| formula | case | method | remark | result |
|---|---|---|---|---|
| defect complex of an oxygen vacancy and an added nitrogen atom near the a-Al₂O₃/a-InGaZn₄O₇ heterointerface | 0.2 Å deep in a-Al₂O₃, measured from interface 1 | TASK | one site in one model; a metastable level in HSE06; the glass itself may hold the carrier; the defect moves or rebonds away from this site; includes a wider rearrangement of the stack; the same calculation in HSE06 missed its lab check | Et − Ev (+4/+3), a-InGaZn₄O₇ 0.28 eV |
| platinum solute at the Σ11[11̄0](113) symmetrical tilt grain boundary in face-centered cubic copper | one solute per 0.85 nm² of boundary area | DFT (r2SCAN) | not checked against measurements | surface segregation energy from a substitutional site in bulk Cu, solute at its most stable site on either fracture surface (negative if bound) -0.07 eV |
| α-quartz SiO₂ | Si vacancy defect paired with a substitutional P impurity at the Si site, μ_tot(q = -1) = 0 μB, μ_tot(q = -2) = 1 μB | DFT (r2SCAN) | a lower electronic state was found; one charge is never the lowest (negative U); one vibration describes it poorly; from an extrapolated curve; such values missed their lab check | Huang–Rhys factor on the q = -2 potential energy surface, starting from the q = -1 structure 190 |
| a free-standing (0001) film of 6 cation layers cut from wurtzite (P63mc) GaN | 2×2 cell, with 1 × (F⁻ added on the positive face and H⁺ added on the negative face) per 35 Å² cell | r2SCAN+rVV10 | not checked against measurements; the relaxation didn't fully converge; unsure, as the film's gap is nearly or fully closed in r2SCAN+rVV10; without spin, though a triplet is lower in r2SCAN+rVV10; it may have no barrier to the lower form; sensitive to the arrangement of H; only metastable | vacuum-level shift on going from the negatively to the positively polarised face -0.58 eV |
| metathesis reaction WCl₅ + GeH₄ → WHCl₄ + GeH₃Cl in the gas phase | - | ωB97M-V//ωB97X-D3(BJ) | not checked against measurements; strong spin-orbit coupling is left out | ΔH of reaction at 298 K 13.4 kJ/mol; ΔG_rxn (100 °C, 1 bar) 0.0 kJ/mol; ΔG_rxn (200 °C, 1 bar) -3.6 kJ/mol; ΔG_rxn (300 °C, 1 bar) -7.2 kJ/mol; ΔG_rxn (400 °C, 1 bar) -10.8 kJ/mol |
| initially bare amorphous Al₂O₃ surface at an adsorbed HCl coverage of 14.4 nm⁻² | 1.11 nm² surface cell | HSE06//r2SCAN+rVV10 | a rebuilt layer, which a real surface needn't reach; one patch of a glass that a learned potential made | ΔE_vac vs. the unmodified surface (referenced to the potential deep in the slab) 1.76 eV |
| HfO2 on Si(001) | added B atom (bonded to 1 O at 1.33 Å and 2 Si at 2.04 to 2.05 Å; 1.1 Å into the Si from the interface) at a Si dangling bond (backed by two Si and one O) with B in place of the Si (charge 0; 1.1 Å into the Si from the interface) in a stack | HSE06 ΔSCF | atoms' shifts narrowly missed their lab check; one small model of the interface | B 1s BE (vs. Si VBM, calibrated to one measured peak) 189.45 eV |
| interstitial O near the interface of ZrO2/SiO2 on Si(001) | 0.6 Å into the Si from interface 1, the upper (001) face of Si against SiO2, bonded to 2 Si at charge 0 | hybrid DFT (HSE06) | one site in one model; shallow levels aren't counted; the defect moves or rebonds away from this site | q for all EF within the Si band gap 0.00 e |